compound; space group; functional; magnetization M [μB/atom]
CsLiHf2S5; Cm; r2SCAN+rVV10; 0.0